According to optPBE-vdW, AgCu2I4 [P-42m] (+2.4% biaxial strain in the (001) plane) (remark: doubtful: the average over energy may be far from the value at the Fermi level itself, and can even change the other way) has a DOS within ~0.2 eV of E$_{F}$ of 0.809 states/eV per atom. According to rev-vdW-DF2, intermetallic SrCaPt$_{2}$Cd [Imm2, No. 44] has a DOS within ~0.2 eV of E$_{F}$ of 0.432 states/eV per atom. According to r2SCAN, intermetallic TaIrNiZn [I$\bar{4}$m2, No. 119] has a DOS within ~0.2 eV of E$_{F}$ of 0.301 states/eV per atom, a ⟨v$_{F}$⟩ of 2.349 10⁵ m/s, an isotropically averaged Drude plasma energy of 1.538 eV, an ab-plane unscreened plasma frequency of 1.661 eV, a direction-averaged ρλ of 85.04 10⁻¹⁶ Ω m² and a basal-plane ρλ of 83.79 10⁻¹⁶ Ω m². At the HSE06 level, ZrIr [Cmcm] shows a DOS within ~0.2 eV of E$_{F}$ of 0.507 states/eV per atom. At the vdW-DF-cx level, intermetallic Ta$_{3}$Ir$_{2}$In$_{3}$ [P$\bar{6}$2m, No. 189] shows a DOS within ~0.2 eV of E$_{F}$ of 0.551 states/eV per atom. At the r²SCAN+D3(BJ) level, SrAgSi3 [I4mm] (+2.4% biaxial strain in the (110) plane) shows a DOS within ~0.2 eV of E$_{F}$ of 0.213 states/eV per atom, an elastic strain energy of 8.550 meV atom⁻¹ and an average in-plane stress (σ$_{xx}$ + σ$_{yy}$)/2 (tensile > 0) of 2.894 GPa. At the PBEsol+U level, PrRhSi (praseodymium rhodium silicide) [P4/nmm, No. 129] shows a DOS within ~0.2 eV of E$_{F}$ of 4.248 states/eV per atom, a spin polarisation near the Fermi level of 25.17 % and a maximum local spin moment of 0.488 μB. At the LDA+SOC level, Zr2MoS6 [C2/m] shows a DOS within ~0.2 eV of E$_{F}$ of 0.700 states/eV per atom, a maximum local spin moment of 0.633 μB and a largest magnitude of the atomic orbital moment μ$_{L}$ of 0.042 μB. At the LDA level, MgIr2In [Fm-3m] shows a DOS within ~0.2 eV of E$_{F}$ of 0.293 states/eV per atom, a ⟨v$_{F}$⟩ of 8.785 10⁵ m/s, a Hill shear modulus of 91.75 GPa, a Young's modulus (Voigt–Reuss–Hill average) of 238.6 GPa, a c$_{11}$ of 279.9 GPa and a c$_{12}$ of 158.3 GPa. According to revTPSS, intermetallic MgFePt$_{2}$ [P4/mmm, No. 123] ((001) plane strained biaxially by +1%, remaining dimensions unchanged) has a DOS within ~0.2 eV of E$_{F}$ of 0.506 states/eV per atom, a ⟨v$_{F}$⟩ of 5.135 10⁵ m/s, a spin polarisation near the Fermi level of -50.18 %, a maximum local spin moment of 3.104 μB, an elastic strain energy of 3.257 meV atom⁻¹ and an average in-plane stress (σ$_{xx}$ + σ$_{yy}$)/2 (tensile > 0) of 3.370 GPa. According to r²SCAN+D3(BJ)-ATM, Na$_{2}$Cu$_{2}$ZrTe$_{4}$ (sodium copper zirconium telluride) [C2/m, No. 12] has a DOS within ~0.2 eV of E$_{F}$ of 0.114 states/eV per atom. At the r2SCAN level, HfAsP [P4/nmm, No. 129] shows a DOS within ~0.2 eV of E$_{F}$ of 0.327 states/eV per atom. According to HSE06, hexagonal Pd$_{2}$Ge has a DOS within ~0.2 eV of E$_{F}$ of 0.190 states/eV per atom. At the r2SCAN level, intermetallic MoPd$_{3}$ [Pmm2, No. 25] shows a DOS within ~0.2 eV of E$_{F}$ of 1.080 states/eV per atom, a ⟨v$_{F}$⟩ of 3.169 10⁵ m/s, an isotropically averaged Drude plasma energy of 5.066 eV and a direction-averaged ρλ of 7.200 10⁻¹⁶ Ω m². According to HSE06, ordered Sn$_{0.5}$Ge$_{0.2}$Si$_{0.3}$ [Imm2, No. 44] ((100) biaxial strain, ε = -2.4%) has a DOS within ~0.2 eV of E$_{F}$ of 0.051 states/eV per atom, an elastic strain energy of 13.16 meV atom⁻¹ and an average in-plane stress (σ$_{xx}$ + σ$_{yy}$)/2 (tensile > 0) of -3.112 GPa. According to r²SCAN+SOC, Zr$_{3}$N$_{2}$ (zirconium nitride) [R$\bar{3}$m, No. 166] (+2.4% strain along the [1$\bar{1}$00] axis, no transverse cell relaxation) has a DOS within ~0.2 eV of E$_{F}$ of 0.427 states/eV per atom.